DFT results

Calculations on Ge4I3Br5 (Cm) with optB88-vdW (remark: doubtful: it includes the strain energy of another functional's geometry) yield a GeI2–GeBr2 mixing energy (P-3m1 endmembers as reference) of 6.748 meV/atom.